Simulation summary

Formula; Case; Functional; Remark; Result
Si2H6 adsorbed on Si-terminated NiSi2(111) precovered with 3.3 acac per nm²; 1.54 nm² cell, acac: acetylacetonate; rev-vdW-DF2; -; "longest intra-adsorbate Si-H bond length 1.50 Å; Si–Si bond distance in the adsorbate 2.35 Å"
SiH₃SiHSiH₃ on Si-terminated CoSi₂(111) with a preadsorbed CH₂CHCH₂ density of 6.3 × 10¹⁴ cm⁻²; surface cell area 1.12 nm²; rev-vdW-DF2; "the surface itself rearranges; an adsorbed state may be short-lived; the search may have missed a lower arrangement of the layer"; "longest intra-adsorbate Si-H bond length 1.50 Å; Si–Si bond distance in the adsorbate 2.34 Å"
SiH3N(CH3)2 adsorbed on Si-terminated C49-TiSi2(021) (axes a < c < b); -; rev-vdW-DF2; the surface itself rearranges; longest intra-adsorbate Si-H bond length 1.67 Å
Si₂H₆ adsorbed on the Mo(110) surface precovered with 10.7 × 10^14 Si atoms/cm²; surface cell area 1.12 nm²; rev-vdW-DF2; -; "longest intra-adsorbate Si-H bond length 1.50 Å; Si–Si bond distance in the adsorbate 2.35 Å"